Task: estimate the AMSET without the carriers' screening of phonons (r²SCAN's bands fitted to HSE06's, with spin-orbit coupling) result for PbBiTe4 (P-3m1) (temperature: 600, bands: hse06, carriers: holes, doping: 19).
Answer: Seebeck coefficient with 10¹⁹ holes per cm³ at 600 K by AMSET 165 μV/K, peak power factor with holes at 600 K by AMSET 14.1 μW/(cm K²), peak power factor with holes at 600 K by AMSET along the best axis 16.4 μW/(cm K²), ratio of the best axis's peak power factor with holes at 600 K by AMSET to the worst axis's at that doping 1.7 and peak figure of merit with holes at 600 K for an assumed lattice 0.64

Task: estimate the AMSET without the carriers' screening of phonons (r²SCAN's bands fitted to HSE06's, with spin-orbit coupling) result for CuZn2Au3Si2Te8 (P-4) (temperature: 600, bands: hse06, carriers: holes, doping: 19).
Answer: Seebeck coefficient with 10¹⁹ holes per cm³ at 600 K by AMSET 355 μV/K, peak power factor with holes at 600 K by AMSET 19.3 μW/(cm K²), peak power factor with holes at 600 K by AMSET along the best axis 19.9 μW/(cm K²), ratio of the best axis's peak power factor with holes at 600 K by AMSET to the worst axis's at that doping 1.1 and peak figure of merit with holes at 600 K for an assumed lattice 0.77

Task: estimate the AMSET without the carriers' screening of phonons (r²SCAN's bands fitted to HSE06's, with spin-orbit coupling) result for ordered CdAs$_{0.25}$P$_{0.75}$ (P2$_1$, monoclinic) (temperature: 600, bands: hse06, carriers: holes, doping: 19).
Answer: Seebeck coefficient with 10¹⁹ holes per cm³ at 600 K by AMSET 361 μV/K, peak power factor with holes at 600 K by AMSET 18.5 μW/(cm K²), peak power factor with holes at 600 K by AMSET along the best axis 22.3 μW/(cm K²), ratio of the best axis's peak power factor with holes at 600 K by AMSET to the worst axis's at that doping 1.5 and peak figure of merit with holes at 600 K for an assumed lattice 0.69

Q: What does AMSET without the carriers' screening of phonons (r²SCAN's bands fitted to HSE06's, with spin-orbit coupling) give for SrThN2 (R-3m) (temperature: 600, bands: hse06, carriers: holes, doping: 19)?
A: The Seebeck coefficient with 10¹⁹ holes per cm³ at 600 K by AMSET is 396 μV/K, the peak power factor with holes at 600 K by AMSET is 6.4 μW/(cm K²), the peak power factor with holes at 600 K by AMSET along the best axis is 7.5 μW/(cm K²), the ratio of the best axis's peak power factor with holes at 600 K by AMSET to the worst axis's at that doping is 1.9 and the peak figure of merit with holes at 600 K for an assumed lattice is 0.30.

Q: What does AMSET without the carriers' screening of phonons (r²SCAN's bands fitted to HSE06's, with spin-orbit coupling) give for Ir2HgZnIn4 (P42/m) (temperature: 600, bands: hse06, carriers: holes, doping: 19)?
A: The Seebeck coefficient with 10¹⁹ holes per cm³ at 600 K by AMSET is 305 μV/K, the peak power factor with holes at 600 K by AMSET is 32.6 μW/(cm K²), the peak power factor with holes at 600 K by AMSET along the best axis is 43.6 μW/(cm K²), the ratio of the best axis's peak power factor with holes at 600 K by AMSET to the worst axis's at that doping is 1.7 and the peak figure of merit with holes at 600 K for an assumed lattice is 1.03.

Q: What does AMSET without the carriers' screening of phonons (r²SCAN's bands fitted to HSE06's, with spin-orbit coupling) give for MgCd3Sb4 (Pc) (temperature: 600, bands: hse06, carriers: holes, doping: 19)?
A: The Seebeck coefficient with 10¹⁹ holes per cm³ at 600 K by AMSET is 253 μV/K, the peak power factor with holes at 600 K by AMSET is 15.6 μW/(cm K²), the peak power factor with holes at 600 K by AMSET along the best axis is 18.6 μW/(cm K²), the ratio of the best axis's peak power factor with holes at 600 K by AMSET to the worst axis's at that doping is 1.3 and the peak figure of merit with holes at 600 K for an assumed lattice is 0.49.

Task: estimate the AMSET without the carriers' screening of phonons (r²SCAN's bands fitted to HSE06's, with spin-orbit coupling) result for Ba$_3$CeTe$_7$ (Imm2, orthorhombic) (temperature: 600, bands: hse06, carriers: holes, doping: 19).
Answer: Seebeck coefficient with 10¹⁹ holes per cm³ at 600 K by AMSET 523 μV/K, peak power factor with holes at 600 K by AMSET 3.1 μW/(cm K²), peak power factor with holes at 600 K by AMSET along the best axis 4.1 μW/(cm K²), ratio of the best axis's peak power factor with holes at 600 K by AMSET to the worst axis's at that doping 1.6 and peak figure of merit with holes at 600 K for an assumed lattice 0.18

Q: What does AMSET without the carriers' screening of phonons (r²SCAN's bands fitted to HSE06's, with spin-orbit coupling) give for NaHg$_2$InTe$_4$ (I$\bar{4}$, tetragonal) (temperature: 600, bands: hse06, carriers: holes, doping: 19)?
A: The Seebeck coefficient with 10¹⁹ holes per cm³ at 600 K by AMSET is 391 μV/K, the peak power factor with holes at 600 K by AMSET is 8.2 μW/(cm K²), the peak power factor with holes at 600 K by AMSET along the best axis is 8.4 μW/(cm K²), the ratio of the best axis's peak power factor with holes at 600 K by AMSET to the worst axis's at that doping is 1.0 and the peak figure of merit with holes at 600 K for an assumed lattice is 0.38.